Calculated properties

According to GGA-PBEsol, MoNb2N3 (Immm) has a density of states within about 0.2 eV of the Fermi energy of 0.580 states/eV per atom.

At the rev-vdW-DF2 level, the lithium zinc aluminum antimonide Li2Zn2AlSb (R3m, rhombohedral) (+1% uniaxial strain along [0001]) shows a density of states within about 0.2 eV of the Fermi energy of 0.270 states/eV per atom.

According to GGA-PBEsol, the tungsten molybdenum manganese boride WMoMnB2 (Cmmm, orthorhombic) (-2.25% biaxial strain in the (001) plane, other dimensions held) has a density of states within about 0.2 eV of the Fermi energy of 0.549 states/eV per atom, a near-EF spin polarization of 21.32 %, a highest spin magnetic moment among all atomic sites of 1.630 μB, a strain energy per atom of 25.54 meV/atom and a mean in-plane stress σ∥ (positive = tensile) of -17.97 GPa.

At the r²SCAN level, an atomically thin sheet of S3 Si1 Zn1 shows a density of states within about 0.2 eV of the Fermi energy of 0.192 states/eV per atom.

At the GGA-PBEsol level, C1 Mo1 N1 Nb1 (C2, monoclinic) shows a density of states within about 0.2 eV of the Fermi energy of 0.171 states/eV per atom.

According to r²SCAN, TaVWN3 (Amm2) (at 6 GPa) has a density of states within about 0.2 eV of the Fermi energy of 0.404 states/eV per atom.

According to DFT-LDA, As1 B1 Ga1 Sb1 (P3m1, trigonal) has a density of states within about 0.2 eV of the Fermi energy of 0.403 states/eV per atom and a mean Fermi speed of 8.452 10⁵ m/s.

At the DFT-LDA level, C1 N4 V5 (R-3m, rhombohedral) (at 9 GPa) shows a density of states within about 0.2 eV of the Fermi energy of 0.722 states/eV per atom.

At the GGA-PBE level, B1 Fe1 Ni1 P1 (Pm, monoclinic) (at 6 GPa) shows a density of states within about 0.2 eV of the Fermi energy of 0.642 states/eV per atom.

At the revPBE level, the molybdenum rhenium sulfide MoReS4 (P-6m2, hexagonal) shows a density of states within about 0.2 eV of the Fermi energy of 0.563 states/eV per atom.

At the DFT-LDA level, intermetallic Ag3In3Bi2 (Pm, monoclinic) (at 6 GPa) shows a density of states within about 0.2 eV of the Fermi energy of 0.358 states/eV per atom.

According to r²SCAN, the silver bismuth antimonide AgBi2Sb2 (P-3m1, trigonal) (at 2 GPa) has a density of states within about 0.2 eV of the Fermi energy of 0.456 states/eV per atom.